First-principles data

V₂Mn₂C₃ (101̄4) surface (R3̄m) by r2SCAN => WF 4.02 eV